Computed values

## Ba2HfSiO6 in Fm-3m, cubic
G0W0 from r2SCAN (with r2SCAN's spin-orbit coupling added) results
theoretical least direct gap by G0W0 with spin-orbit coupling: 6.27 eV
theoretical excess of the least direct gap over the band gap by G0W0 with spin-orbit coupling: 0.00 eV

## Ba2SnS4 in P2_1/c, monoclinic
G0W0 from r2SCAN (with r2SCAN's spin-orbit coupling added) results
theoretical least direct gap by G0W0 with spin-orbit coupling: 3.56 eV
theoretical excess of the least direct gap over the band gap by G0W0 with spin-orbit coupling: 0.00 eV

## Al2SnTe in I-42d
G0W0 from r2SCAN (with r2SCAN's spin-orbit coupling added) results
theoretical least direct gap by G0W0 with spin-orbit coupling: 1.71 eV
theoretical excess of the least direct gap over the band gap by G0W0 with spin-orbit coupling: 0.05 eV

## Ag2CdSiSe2S2 in C2, monoclinic
G0W0 from r2SCAN (with r2SCAN's spin-orbit coupling added) results
theoretical least direct gap by G0W0 with spin-orbit coupling: 1.93 eV
theoretical excess of the least direct gap over the band gap by G0W0 with spin-orbit coupling: 0.11 eV

## Al2W3N6 in P6_3/mcm, hexagonal
G0W0 from r2SCAN (with r2SCAN's spin-orbit coupling added) results
theoretical least direct gap by G0W0 with spin-orbit coupling: 1.57 eV
theoretical excess of the least direct gap over the band gap by G0W0 with spin-orbit coupling: 0.66 eV

## TlBi15O8F32 in P1, triclinic
G0W0 from r2SCAN (with r2SCAN's spin-orbit coupling added) results
theoretical least direct gap by G0W0 with spin-orbit coupling: 4.98 eV
theoretical excess of the least direct gap over the band gap by G0W0 with spin-orbit coupling: 0.01 eV

## HgAl2S4 in Fd-3m, cubic
G0W0 from r2SCAN (with r2SCAN's spin-orbit coupling added) results
theoretical least direct gap by G0W0 with spin-orbit coupling: 2.67 eV
theoretical excess of the least direct gap over the band gap by G0W0 with spin-orbit coupling: 0.00 eV

## Ca3GeSe2S2 in P3_1, trigonal
G0W0 from r2SCAN (with r2SCAN's spin-orbit coupling added) results
theoretical least direct gap by G0W0 with spin-orbit coupling: 1.90 eV
theoretical excess of the least direct gap over the band gap by G0W0 with spin-orbit coupling: 0.00 eV

## ordered Cd0.5Zn0.5GeP2 in I-4, tetragonal
G0W0 from r2SCAN (with r2SCAN's spin-orbit coupling added) results
theoretical least direct gap by G0W0 with spin-orbit coupling: 1.88 eV
theoretical excess of the least direct gap over the band gap by G0W0 with spin-orbit coupling: 0.01 eV

## AgSc(CO3)2 in R-3, rhombohedral
G0W0 from r2SCAN (with r2SCAN's spin-orbit coupling added) results
theoretical least direct gap by G0W0 with spin-orbit coupling: 6.10 eV
theoretical excess of the least direct gap over the band gap by G0W0 with spin-orbit coupling: 0.29 eV

## ordered WTe0.5Se1.5 in P-6m2, hexagonal
G0W0 from r2SCAN (with r2SCAN's spin-orbit coupling added) results
theoretical least direct gap by G0W0 with spin-orbit coupling: 0.85 eV
theoretical excess of the least direct gap over the band gap by G0W0 with spin-orbit coupling: 0.00 eV

## ordered Mg0.5Zn0.5Se2 in P2_1/c, monoclinic
G0W0 from r2SCAN (with r2SCAN's spin-orbit coupling added) results
theoretical least direct gap by G0W0 with spin-orbit coupling: 2.50 eV
theoretical excess of the least direct gap over the band gap by G0W0 with spin-orbit coupling: 0.28 eV